Relaxed structures from a DFT study of interstitial O near the interface of amorphous HfO2 on amorphous SiO2

They can include metastable forms and reference structures, such as a clean host or a free molecule. Learned potentials proposed many of the starting structures, and made any amorphous part.

A periodic cell (Hf40O151Si35, charge -2), relaxed in r2SCAN:
226
Lattice="11 0 0 0 11 0 0 0 24.3671" pbc="T T T"
Si 9.118 1.443 0.012
Hf 8.346 7.343 0.078
Hf 3.378 10.872 0.262
O 1.635 3.21 0.483
O 9.1 5.33 0.46
O 0.967 8.546 0.476
O 6.779 4.226 0.576
O 7.89 0.716 0.753
O 9.765 2.6 0.942
Hf 10.84 4.561 0.858
Hf 4.265 7.631 0.898
O 6.124 8.079 1.183
O 1.647 0.382 1.291
O 9.11 9.083 1.258
Hf 7.102 9.886 1.389
Hf 0.007 10.152 1.398
O 4.024 0.999 1.855
O 3.467 9.325 1.852
O 0.656 5.87 2.147
O 8.315 6.835 2.084
Hf 7.782 4.867 2.193
Hf 2.428 2.386 2.26
O 10.039 0.367 2.549
O 3.48 6.719 2.506
O 4.428 3.308 2.579
O 7.496 2.846 2.804
Hf 5.764 1.885 2.922
O 5.777 10.768 2.896
O 9.655 4.279 2.972
O 0.265 8.961 2.963
O 2.252 4.168 3.125
Hf 9.364 2.056 3.183
O 7.578 9.204 3.243
O 0.508 2.536 3.267
Hf 1.632 7.487 3.285
Hf 9.271 8.162 3.302
O 6.159 5.369 3.451
Hf 3.65 10.447 3.507
Hf 4.036 5.062 3.655
O 2.532 1.076 3.966
Hf 0.381 4.83 4.105
O 8.085 0.636 4.327
O 10.852 6.943 4.295
O 2.747 8.769 4.437
O 8.37 6.748 4.546
O 2.103 6.039 4.723
O 5.412 1.66 4.797
Hf 6.642 10.069 4.816
Hf 1.085 1.849 5.174
O 9.956 2.224 5.216
O 4.649 10.157 5.19
O 9.318 9.066 5.29
O 3.951 3.876 5.375
Hf 6.69 6.121 5.371
O 4.537 6.28 5.406
O 6.141 8.172 5.41
O 1.322 3.781 5.639
O 0.282 0.054 5.734
O 7.411 4.29 5.835
O 10.162 5.115 5.913
Hf 9.164 0.219 5.993
Hf 9.752 7.148 6.104
Hf 4.176 8.291 6.066
Hf 4.455 2.232 6.47
Hf 2.729 5.117 6.515
Hf 9.008 3.55 6.611
O 2.464 1.599 6.706
O 7.267 10.566 6.671
O 8.027 6.687 7.079
O 0.443 7.896 7.087
O 8.381 1.709 7.163
Hf 0.739 9.908 7.29
O 3.193 6.939 7.406
O 2.717 9.647 7.366
O 4.888 0.491 7.532
O 5.926 2.804 7.747
O 9.741 10.281 7.783
O 5.06 8.684 7.885
O 0.044 2.986 7.999
O 3.419 3.647 7.971
O 1.254 5.421 8.01
Hf 6.786 0.875 8.21
O 5.739 5.704 8.263
Hf 1.826 2.167 8.567
O 8.799 4.142 8.56
O 0.874 0.385 8.716
Hf 1.702 7.321 8.737
Hf 7.751 5.954 8.917
Hf 3.988 10.271 8.907
Hf 10.819 4.57 9.235
Hf 5.083 3.983 9.298
O 9.753 6.403 9.304
Hf 4.91 7.322 9.343
O 3.35 1.217 9.527
O 0.421 8.863 9.497
O 6.102 10.365 9.577
O 8.42 1.066 9.663
O 3.178 8.431 9.668
Hf 10.064 10.79 9.723
O 6.956 7.541 9.83
O 3.72 5.777 9.952
O 5.954 2.137 10.168
O 1.386 3.489 10.294
O 6.872 4.566 10.257
O 1.048 6.222 10.483
Hf 7.972 2.88 10.563
O 9.076 9.235 10.648
Hf 10.421 7.634 10.848
O 9.851 3.655 10.922
Hf 7.065 9.307 10.966
O 3.975 3.608 11.062
O 10.828 0.856 11.169
O 5.141 8.286 11.327
O 3.908 10.547 11.275
Hf 4.248 1.625 11.391
Hf 2.568 5.036 11.438
Hf 0.272 2.57 11.897
O 9.027 6.636 11.962
Si 4.204 9.28 12.214
O 7.31 10.853 12.155
O 2.376 1.856 12.336
O 7.865 2.404 12.444
O 0.365 7.982 12.54
Si 7 1.162 13.035
O 5.428 1.535 12.971
O 1.023 4.339 12.955
O 3.472 5.921 12.977
O 7.283 8.226 13.01
O 2.949 8.688 13.047
Si 8.433 7.097 13.356
O 5.214 9.738 13.44
Si 1.872 1.45 13.842
O 0.336 1.903 13.802
Si 0.083 7.674 14.084
O 2.034 10.887 14.071
O 9.638 4.166 14.243
O 7.728 5.917 14.207
Si 6.175 8.675 14.164
Si 4.309 6.063 14.331
O 9.485 7.874 14.327
Si 0.232 4.603 14.375
O 5.368 7.309 14.419
Si 2.357 9.367 14.4
O 7.489 0.894 14.561
O 5.059 4.638 14.585
O 0.415 6.186 14.58
O 2.799 2.255 14.883
O 1.018 8.663 14.95
Si 8.415 4.778 15.132
O 7.038 9.383 15.346
O 3.456 9.339 15.593
O 3.428 6.322 15.69
O 7.217 3.851 15.755
O 0.712 3.96 15.777
Si 7.642 10.867 15.765
Si 5.598 3.979 15.965
O 4.916 2.547 16.326
O 9.167 10.933 16.347
Si 3.363 2.089 16.381
O 9.187 5.447 16.385
O 3.054 0.591 16.87
O 0.251 1.541 16.855
O 6.754 0.364 17.015
Si 3.354 10.029 17.048
Si 0.85 3.054 17.092
Si 4.159 6.297 17.14
O 5.086 4.951 17.186
O 2.45 2.998 17.376
O 5.206 7.513 17.386
Si 9.972 0.762 17.491
Si 8.868 5.833 17.908
O 7.542 6.697 17.948
O 2.328 9.162 17.934
O 4.698 9.993 17.872
O 9.096 1.93 18.241
Si 6.138 10.523 18.227
O 3.027 6.537 18.274
O 0.078 3.631 18.404
O 10.081 6.699 18.493
Si 6.396 7.651 18.481
O 6.98 9.166 18.527
O 10.414 10.729 18.665
O 8.607 4.484 18.753
Si 9.617 3.261 19.033
Si 2.561 7.941 18.983
O 5.993 0.475 19.5
O 1.147 7.728 19.648
Si 10.624 7.338 19.862
O 5.921 7.178 19.952
O 3.62 8.378 20.131
Si 9.854 10.307 20.13
O 9.82 8.7 20.245
O 8.39 10.908 20.367
O 9.655 3.072 20.641
Si 7.015 0.672 20.719
O 7.211 2.254 20.898
O 10.544 6.238 21.039
Si 4.746 7.587 21.003
O 10.796 10.976 21.268
O 4.044 6.263 21.592
Si 8.423 2.96 21.705
O 6.385 0.03 22.034
O 5.381 8.605 22.092
O 7.95 4.312 22.389
O 1.303 7.587 22.397
O 1.008 1.945 22.592
O 2.817 4.036 22.596
Si 10.998 6.573 22.574
Si 0.406 0.45 22.663
O 5.379 4.334 22.75
Si 3.994 5.164 22.805
O 8.853 1.94 22.873
Si 6.165 9.733 22.953
O 1.569 10.334 23.023
O 9.847 7.474 23.216
Si 2.233 2.741 23.38
Si 6.777 4.81 23.43
O 0.383 5.285 23.446
O 6.892 6.414 23.45
Si 1.724 8.701 23.456
O 3.341 1.596 23.62
O 7.515 9.195 23.641
O 3.309 8.794 23.757
O 10.339 0.311 23.949
O 3.87 6 24.175
O 5.381 10.338 24.276

A periodic cell (Hf40O151Si35, charge +2), relaxed in HSE06:
226
Lattice="11 0 0 0 11 0 0 0 24.3671" pbc="T T T"
O 7 3.652 0.107
Hf 8.092 7.353 0.123
Si 7.994 2.369 0.217
Hf 3.285 10.652 0.226
O 0.83 8.614 0.326
O 1.225 3.266 0.534
Hf 4.37 7.544 0.854
O 7.077 1.212 0.974
O 9.282 2.839 1.141
Hf 10.572 4.609 1.109
Hf 10.813 10.11 1.127
O 1.56 0.199 1.304
O 6.267 8.024 1.27
O 9.034 8.801 1.391
O 8.767 5.843 1.483
Hf 7.132 9.999 1.489
O 3.446 9.223 1.829
O 3.988 0.822 1.851
Hf 2.334 2.044 1.929
O 8.996 0.289 1.972
O 0.661 5.735 2.335
O 3.522 6.635 2.435
O 4.081 3.327 2.577
Hf 5.636 1.916 2.75
O 0.36 8.844 2.761
O 0.353 2.046 2.893
O 5.769 10.749 2.937
O 7.335 3.062 3.017
O 9.957 10.818 2.951
Hf 9.116 2.022 3.23
Hf 1.729 7.479 3.215
O 1.146 3.174 3.337
O 9.748 4.132 3.323
Hf 7.922 5.088 3.255
O 7.614 9.24 3.329
Hf 9.454 8.425 3.468
Hf 3.652 10.4 3.504
Hf 4.102 5.094 3.729
O 6.026 5.564 3.684
O 2.476 0.991 3.88
O 8.45 6.75 4.318
O 8.035 0.726 4.408
Hf 0.298 5.014 4.398
O 2.781 8.692 4.439
O 2.228 5.837 4.523
O 10.994 7.104 4.471
O 5.325 1.668 4.647
Hf 6.617 10.124 4.872
Hf 1.176 1.879 5.161
O 10.027 2.265 5.179
O 4.624 10.181 5.217
O 3.9 3.851 5.325
O 6.126 8.176 5.449
O 9.376 9.142 5.357
O 7.687 4.489 5.482
O 4.479 6.26 5.597
O 1.304 3.856 5.732
O 0.314 0.127 5.783
Hf 6.549 6.236 5.822
Hf 9.196 0.302 6.079
O 10.185 5.296 6.082
Hf 9.852 7.306 6.249
Hf 4.108 8.373 6.163
Hf 4.484 2.205 6.405
Hf 9.098 3.587 6.643
Hf 2.779 5.126 6.604
O 2.462 1.638 6.687
O 7.297 10.634 6.691
O 8.078 6.855 7.099
O 8.391 1.807 7.162
O 0.474 8.01 7.161
O 3.128 7.009 7.416
O 2.763 9.717 7.377
Hf 0.797 10.036 7.388
O 4.912 0.552 7.554
O 5.957 2.886 7.607
O 9.767 10.363 7.814
O 3.46 3.672 7.936
O 5.079 8.726 7.907
O 0.02 3.064 7.967
O 1.291 5.464 8.032
O 5.891 5.79 8.03
Hf 6.785 0.97 8.268
O 8.808 4.26 8.502
Hf 1.834 2.247 8.598
O 0.863 0.498 8.773
Hf 1.7 7.374 8.812
Hf 7.829 6.067 8.987
Hf 4.048 10.322 8.974
O 9.834 6.499 9.248
Hf 5.134 4.008 9.266
Hf 10.836 4.628 9.252
Hf 4.93 7.365 9.374
O 3.35 1.258 9.514
O 0.458 8.947 9.541
O 6.114 10.441 9.603
O 8.435 1.17 9.671
O 3.208 8.458 9.667
O 6.954 7.615 9.823
Hf 10.049 10.868 9.796
O 3.836 5.764 9.906
O 5.982 2.219 10.055
O 6.875 4.662 10.198
O 1.38 3.516 10.283
O 1.095 6.253 10.501
Hf 7.967 2.944 10.623
O 9.08 9.284 10.665
O 9.846 3.713 10.897
Hf 10.438 7.702 10.898
O 3.989 3.624 11.004
Hf 7.069 9.355 11.04
O 10.804 0.924 11.216
O 5.135 8.325 11.296
O 3.905 10.565 11.262
Hf 4.178 1.653 11.424
Hf 2.615 5.061 11.478
O 8.995 6.659 11.865
Hf 0.261 2.637 11.958
Si 4.197 9.296 12.221
O 7.379 10.921 12.151
O 2.361 1.887 12.357
O 7.843 2.464 12.473
O 0.38 7.918 12.572
O 5.437 1.552 12.9
O 1.081 4.362 12.982
O 3.532 5.917 12.981
O 7.294 8.208 12.977
O 2.954 8.699 13.046
Si 7.003 1.195 13.059
Si 8.427 7.045 13.307
O 5.262 9.735 13.393
O 0.34 1.939 13.824
Si 1.858 1.434 13.874
O 1.981 10.863 14.001
O 7.744 5.836 14.114
Si 0.087 7.628 14.126
O 9.698 4.172 14.243
Si 6.2 8.665 14.156
O 9.48 7.786 14.289
Si 0.286 4.588 14.442
Si 4.358 6.043 14.361
O 5.398 7.306 14.402
Si 2.325 9.366 14.403
O 7.429 0.913 14.582
O 5.088 4.61 14.581
O 0.475 6.168 14.644
O 2.822 2.165 14.913
O 0.986 8.67 14.951
Si 8.429 4.747 15.11
O 7.082 9.379 15.299
O 3.415 9.34 15.589
O 7.245 3.799 15.704
O 3.498 6.299 15.722
O 0.735 3.916 15.833
Si 7.673 10.856 15.752
Si 5.631 3.914 15.948
O 9.22 10.948 16.237
O 4.968 2.47 16.278
Si 3.421 2.02 16.407
O 9.135 5.442 16.38
O 3.123 0.54 16.945
O 0.323 1.47 16.856
O 6.829 0.272 17.052
Si 0.92 2.976 17.131
Si 3.373 9.968 17.078
O 5.111 4.846 17.187
Si 4.236 6.22 17.171
Si 10.027 0.682 17.441
O 2.521 2.95 17.381
O 5.345 7.375 17.406
O 4.766 9.843 17.806
Si 8.94 5.713 17.949
O 2.361 9.102 17.989
O 7.633 6.557 18.194
Si 6.188 10.384 18.212
O 9.182 1.812 18.27
O 3.134 6.505 18.321
O 0.184 3.49 18.487
O 10.204 6.551 18.472
Si 6.463 7.539 18.559
O 7.042 9.051 18.555
O 10.379 10.56 18.557
O 8.732 4.343 18.767
Si 2.601 7.878 19.027
Si 9.715 3.118 19.077
O 6.035 0.299 19.512
O 1.22 7.556 19.728
Si 10.674 7.214 19.85
O 5.906 7.127 20.029
Si 9.921 10.19 20.06
O 3.622 8.364 20.21
O 9.891 8.587 20.218
O 8.475 10.781 20.463
Si 7.067 0.521 20.703
O 9.699 2.891 20.702
O 7.236 2.103 20.878
Si 4.73 7.537 21.047
O 10.433 6.147 21.064
O 10.995 10.87 21.08
Si 8.403 2.869 21.673
O 3.967 6.249 21.665
O 6.365 10.947 22.036
O 7.866 4.337 22.079
O 5.421 8.458 22.224
Si 0.49 0.303 22.531
O 1.107 7.413 22.477
O 1.054 1.835 22.55
O 5.243 4.214 22.65
Si 10.702 6.539 22.605
O 2.644 4.064 22.743
Si 3.908 5.114 22.822
O 1.8 10.248 22.873
Si 6.137 9.695 22.977
O 8.596 2.071 23.1
Si 6.707 4.614 23.18
O 9.507 7.438 23.177
Si 1.677 8.607 23.35
Si 1.983 2.789 23.482
O 6.789 6.141 23.641
O 10.813 5.313 23.674
O 10.482 10.987 23.726
O 3.236 8.567 23.788
O 7.487 9.293 23.787
O 3.059 1.766 24.18
O 3.941 5.887 24.237
O 5.258 10.221 24.273

A periodic cell (Hf40O151Si35, charge +1, net moment 1 μB), relaxed in HSE06:
226
Lattice="11 0 0 0 11 0 0 0 24.3671" pbc="T T T"
O 7.01 3.656 0.094
Hf 8.086 7.343 0.124
Si 7.998 2.368 0.21
Hf 3.276 10.702 0.249
O 0.788 8.623 0.317
O 1.202 3.263 0.545
Hf 4.347 7.564 0.865
O 7.072 1.212 0.95
O 9.294 2.822 1.123
Hf 10.598 4.613 1.133
Hf 10.807 10.128 1.139
O 1.546 0.202 1.299
O 6.253 8.016 1.256
O 9.02 8.782 1.379
O 8.756 5.839 1.478
Hf 7.121 9.992 1.48
O 3.431 9.232 1.845
O 3.964 0.847 1.871
O 8.959 0.249 1.982
Hf 2.252 2.071 2.022
O 0.673 5.79 2.316
O 3.515 6.643 2.446
O 4.16 3.35 2.554
Hf 5.651 1.932 2.731
O 0.364 8.857 2.761
O 0.28 1.813 2.929
O 5.776 10.757 2.925
O 7.364 3.06 2.991
O 9.881 10.713 2.956
Hf 9.177 2.011 3.209
Hf 7.927 5.063 3.244
Hf 1.734 7.505 3.23
O 9.792 4.142 3.279
O 7.591 9.217 3.317
O 1.491 3.415 3.418
Hf 9.447 8.422 3.454
Hf 3.673 10.415 3.51
Hf 4.082 5.073 3.716
O 6.02 5.548 3.666
O 2.511 0.983 3.908
O 8.415 6.746 4.323
O 8.055 0.73 4.402
Hf 0.364 5.001 4.372
O 10.978 7.105 4.453
O 2.784 8.717 4.462
O 5.341 1.678 4.639
O 2.241 5.897 4.573
Hf 6.637 10.139 4.859
Hf 1.164 1.97 5.064
O 10.012 2.317 5.187
O 4.65 10.188 5.221
O 3.9 3.866 5.335
O 9.368 9.139 5.347
O 6.145 8.195 5.448
O 7.685 4.479 5.457
O 4.504 6.276 5.6
O 0.304 0.176 5.712
O 1.29 3.884 5.822
Hf 6.567 6.255 5.76
Hf 9.199 0.337 6.068
O 10.19 5.298 6.058
Hf 9.856 7.301 6.231
Hf 4.127 8.376 6.156
Hf 4.476 2.2 6.382
O 2.456 1.648 6.649
Hf 9.094 3.615 6.623
Hf 2.783 5.144 6.613
O 7.309 10.647 6.69
O 8.079 6.833 7.088
O 0.472 8.045 7.148
O 8.393 1.827 7.164
Hf 0.82 10.083 7.28
O 3.15 7.022 7.439
O 2.774 9.714 7.364
O 4.911 0.557 7.549
O 5.948 2.887 7.602
O 9.803 10.366 7.778
O 3.456 3.681 7.945
O 5.088 8.741 7.907
O 0.019 3.064 8.005
O 1.284 5.502 8.039
O 5.878 5.786 8.06
Hf 6.788 0.977 8.255
Hf 1.84 2.253 8.546
O 8.814 4.266 8.501
O 0.896 0.481 8.719
Hf 1.688 7.415 8.8
Hf 7.818 6.058 8.979
Hf 4.041 10.333 8.962
Hf 5.141 4.011 9.257
Hf 10.843 4.639 9.252
O 9.822 6.505 9.261
Hf 4.924 7.37 9.358
O 3.348 1.27 9.509
O 0.442 8.955 9.573
O 6.11 10.448 9.601
O 8.443 1.141 9.662
O 3.204 8.475 9.668
O 6.949 7.612 9.823
Hf 10.092 10.831 9.758
O 3.838 5.771 9.918
O 5.988 2.215 10.051
O 6.89 4.645 10.199
O 1.399 3.538 10.281
O 1.097 6.276 10.501
Hf 7.984 2.924 10.602
O 9.077 9.282 10.659
O 9.854 3.71 10.897
Hf 10.431 7.696 10.902
O 4.001 3.631 11.008
Hf 7.068 9.36 11.018
O 10.836 0.924 11.163
O 5.134 8.331 11.295
O 3.903 10.575 11.262
Hf 4.19 1.661 11.406
Hf 2.616 5.069 11.455
Hf 0.28 2.632 11.922
O 8.99 6.655 11.885
Si 4.191 9.301 12.212
O 7.364 10.902 12.168
O 2.373 1.884 12.353
O 7.854 2.446 12.457
O 0.368 7.918 12.585
O 5.439 1.559 12.899
O 1.062 4.36 12.978
O 3.518 5.917 12.985
O 7.282 8.209 12.981
O 2.942 8.702 13.034
Si 7.002 1.192 13.054
Si 8.415 7.052 13.318
O 5.238 9.736 13.404
O 0.333 1.935 13.797
Si 1.851 1.43 13.858
O 1.956 10.858 14.001
O 7.729 5.845 14.131
Si 0.073 7.622 14.133
Si 6.185 8.668 14.15
O 9.676 4.168 14.252
O 9.468 7.791 14.305
Si 0.268 4.579 14.431
Si 4.346 6.044 14.358
O 5.386 7.306 14.408
Si 2.312 9.361 14.391
O 7.423 0.92 14.584
O 5.077 4.611 14.584
O 0.451 6.158 14.651
O 2.807 2.154 14.912
O 0.984 8.657 14.958
Si 8.416 4.751 15.118
O 7.065 9.382 15.299
O 3.404 9.342 15.578
O 7.231 3.801 15.714
O 3.486 6.296 15.724
Si 7.663 10.856 15.748
O 0.72 3.903 15.823
Si 5.617 3.912 15.949
O 9.211 10.936 16.235
O 4.953 2.467 16.277
Si 3.406 2.015 16.402
O 9.122 5.445 16.389
O 3.113 0.536 16.949
O 0.312 1.459 16.855
O 6.828 0.271 17.055
Si 0.905 2.969 17.122
Si 3.365 9.963 17.066
O 5.094 4.838 17.192
Si 4.221 6.214 17.173
Si 10.014 0.673 17.441
O 2.505 2.945 17.377
O 5.33 7.366 17.415
O 4.763 9.838 17.785
Si 8.927 5.712 17.957
O 2.357 9.097 17.981
O 7.617 6.551 18.206
Si 6.179 10.379 18.209
O 9.167 1.809 18.258
O 3.116 6.497 18.32
O 0.168 3.485 18.477
O 10.187 6.55 18.487
Si 6.447 7.534 18.569
O 7.029 9.044 18.555
O 10.365 10.559 18.564
O 8.716 4.336 18.765
Si 2.591 7.874 19.024
Si 9.7 3.111 19.071
O 6.013 0.288 19.51
O 1.207 7.561 19.72
Si 10.665 7.213 19.863
O 5.893 7.124 20.038
Si 9.907 10.192 20.071
O 3.613 8.36 20.203
O 9.884 8.589 20.226
O 8.451 10.77 20.457
Si 7.045 0.511 20.704
O 9.682 2.883 20.691
O 7.221 2.094 20.863
O 10.44 6.145 21.073
Si 4.713 7.534 21.056
O 10.968 10.886 21.088
Si 8.384 2.863 21.663
O 3.95 6.243 21.664
O 6.341 10.943 22.035
O 7.84 4.331 22.052
O 5.395 8.462 22.225
Si 0.467 0.319 22.544
O 1.099 7.438 22.473
O 1.03 1.851 22.558
Si 10.703 6.548 22.618
O 5.225 4.215 22.659
O 2.625 4.071 22.761
Si 3.891 5.117 22.835
O 1.776 10.268 22.873
Si 6.118 9.693 22.985
O 8.584 2.069 23.083
Si 6.697 4.613 23.172
O 9.49 7.436 23.163
Si 1.659 8.632 23.36
Si 1.971 2.788 23.501
O 6.783 6.142 23.617
O 10.453 0.002 23.732
O 10.821 5.328 23.688
O 3.214 8.592 23.802
O 7.474 9.286 23.774
O 3.052 1.767 24.168
O 3.927 5.907 24.238
O 5.25 10.219 24.284

A periodic cell (Hf40O151Si35), relaxed in HSE06:
226
Lattice="11 0 0 0 11 0 0 0 24.3671" pbc="T T T"
Hf 8.085 7.491 0.006
O 7.124 3.771 0.078
Si 8.037 2.427 0.172
Hf 3.363 10.771 0.166
O 1.375 3.208 0.49
O 0.856 8.738 0.517
O 7.045 1.335 0.915
Hf 4.365 7.606 0.875
O 9.378 2.805 1.046
O 9.166 5.911 0.961
Hf 10.808 4.546 1.076
O 6.255 8.129 1.094
O 1.671 0.287 1.203
O 9.069 8.817 1.294
Hf 10.833 10.385 1.321
Hf 7.261 10.136 1.416
O 3.999 0.929 1.842
O 3.515 9.303 1.83
O 9.032 0.179 1.914
Hf 2.242 2.072 2.085
O 8.474 6.371 2.131
O 0.772 5.838 2.245
O 4.18 3.413 2.532
O 3.498 6.729 2.479
Hf 5.66 1.984 2.688
O 0.196 1.381 2.887
O 0.162 9.081 2.928
O 5.861 10.831 2.903
Hf 9.265 1.869 3.046
O 7.412 2.995 3.022
O 9.833 4.191 3.131
Hf 1.619 7.62 3.191
O 7.52 9.107 3.207
Hf 9.279 8.193 3.288
O 1.498 3.447 3.377
Hf 3.752 10.46 3.46
Hf 7.907 4.871 3.587
Hf 4.03 5.116 3.69
O 5.997 5.472 3.768
O 2.555 0.998 3.914
O 8.191 0.576 4.306
Hf 0.396 4.983 4.295
O 10.88 7.07 4.317
O 2.748 8.782 4.419
O 5.328 1.727 4.61
O 2.185 5.99 4.585
O 8.289 6.719 4.566
Hf 6.71 10.055 4.798
Hf 1.117 1.962 4.971
O 10.006 2.329 5.126
O 9.235 9.103 5.227
O 4.717 10.162 5.166
O 3.864 3.908 5.332
O 6.133 8.173 5.489
O 7.685 4.414 5.584
O 4.451 6.319 5.599
O 0.28 0.161 5.669
O 1.258 3.868 5.798
Hf 6.521 6.26 5.857
Hf 9.192 0.323 6.022
O 10.177 5.303 5.984
Hf 9.76 7.319 6.143
Hf 4.094 8.392 6.111
Hf 4.44 2.212 6.324
O 2.417 1.653 6.604
Hf 2.733 5.167 6.576
O 7.289 10.665 6.645
Hf 9.239 3.578 6.671
O 8.393 1.827 7.122
O 0.433 8.039 7.081
O 8.076 6.842 7.164
Hf 0.797 10.07 7.219
O 2.754 9.715 7.333
O 3.133 7.029 7.448
O 4.875 0.559 7.51
O 5.904 2.879 7.582
O 9.783 10.313 7.731
O 3.414 3.697 7.932
O 5.058 8.745 7.884
O 10.989 3.086 7.998
O 1.239 5.513 8.031
O 5.859 5.784 8.048
Hf 6.763 0.975 8.186
Hf 1.832 2.251 8.488
O 8.816 4.254 8.538
O 0.854 0.489 8.657
Hf 1.646 7.426 8.756
Hf 4.019 10.335 8.921
Hf 7.815 6.049 9.01
Hf 5.11 4.003 9.228
Hf 10.841 4.659 9.289
O 9.805 6.491 9.326
Hf 4.886 7.374 9.331
O 3.312 1.271 9.485
O 0.416 8.961 9.548
O 8.423 1.133 9.611
O 6.093 10.452 9.559
O 3.171 8.482 9.651
Hf 10.073 10.825 9.701
O 6.914 7.603 9.822
O 3.832 5.766 9.916
O 5.96 2.207 10.033
O 6.858 4.628 10.191
O 1.393 3.54 10.268
Hf 7.978 2.919 10.548
O 1.095 6.289 10.498
O 9.057 9.284 10.629
O 9.849 3.694 10.907
Hf 10.429 7.719 10.903
O 3.985 3.628 10.998
Hf 7.046 9.368 10.972
O 10.818 0.907 11.124
O 3.894 10.584 11.242
O 5.115 8.34 11.277
Hf 4.201 1.661 11.372
Hf 2.612 5.073 11.443
Hf 0.286 2.606 11.89
O 9.004 6.666 11.906
O 7.34 10.903 12.134
Si 4.181 9.313 12.194
O 2.374 1.869 12.331
O 7.845 2.447 12.408
O 0.365 7.964 12.585
O 5.433 1.565 12.888
Si 6.999 1.2 13.018
O 1.052 4.355 12.951
O 3.509 5.918 12.989
O 7.281 8.225 12.964
O 2.935 8.714 13.021
Si 8.416 7.08 13.325
O 5.227 9.751 13.387
Si 1.855 1.432 13.837
O 0.336 1.935 13.776
O 1.939 10.861 14.003
Si 0.072 7.64 14.127
Si 6.184 8.69 14.128
O 9.667 4.176 14.249
O 7.734 5.879 14.151
O 9.47 7.825 14.312
Si 0.262 4.582 14.398
Si 4.348 6.062 14.353
O 5.384 7.329 14.391
Si 2.312 9.367 14.382
O 7.465 0.93 14.539
O 5.093 4.637 14.583
O 0.442 6.164 14.613
O 2.819 2.159 14.883
O 0.998 8.65 14.967
Si 8.427 4.779 15.125
O 7.074 9.404 15.271
O 3.414 9.358 15.557
O 7.245 3.829 15.725
O 3.506 6.318 15.73
Si 7.689 10.874 15.713
O 0.732 3.914 15.789
Si 5.63 3.936 15.947
O 9.23 10.944 16.231
O 4.966 2.487 16.254
Si 3.421 2.033 16.374
O 9.151 5.475 16.385
O 0.33 1.473 16.832
O 3.134 0.558 16.931
O 6.843 0.307 17.005
Si 3.388 9.986 17.042
Si 0.919 2.985 17.091
O 5.103 4.851 17.195
Si 4.247 6.239 17.177
O 2.52 2.968 17.343
Si 10.033 0.693 17.434
O 5.375 7.373 17.413
O 4.798 9.853 17.731
Si 8.978 5.752 17.956
O 2.39 9.129 17.97
O 9.184 1.845 18.225
O 7.681 6.609 18.209
Si 6.203 10.417 18.164
O 3.143 6.534 18.32
O 0.191 3.509 18.444
O 10.255 6.572 18.477
O 7.056 9.089 18.523
Si 6.49 7.572 18.566
O 10.399 10.605 18.576
O 8.75 4.374 18.753
Si 9.726 3.139 19.05
Si 2.635 7.92 19.027
O 6.028 0.351 19.442
O 1.252 7.639 19.734
Si 10.717 7.247 19.86
O 5.947 7.173 20.038
Si 9.919 10.216 20.078
O 3.677 8.405 20.18
O 9.896 8.607 20.193
O 8.45 10.797 20.408
Si 7.06 0.577 20.641
O 9.723 2.908 20.664
O 7.263 2.158 20.77
O 10.559 6.16 21.051
Si 4.766 7.59 21.061
O 10.943 10.891 21.136
Si 8.408 2.906 21.62
O 4.014 6.296 21.67
O 6.33 0.036 21.959
O 7.882 4.38 22
O 5.44 8.552 22.199
O 1.056 1.86 22.533
Si 0.482 0.328 22.586
Si 10.756 6.55 22.615
O 1.111 7.497 22.591
O 2.698 4.09 22.704
O 5.288 4.255 22.653
Si 3.949 5.153 22.833
Si 6.16 9.8 22.942
O 1.775 10.272 22.9
O 8.566 2.091 23.028
O 9.504 7.437 23.047
Si 6.763 4.685 23.142
Si 2.108 2.75 23.408
O 6.809 6.22 23.543
Si 1.646 8.682 23.506
O 10.937 5.288 23.621
O 7.558 9.428 23.671
O 10.499 0.041 23.802
O 3.243 8.631 23.819
O 3.242 1.711 23.892
O 3.955 5.927 24.243
O 5.33 10.349 24.235
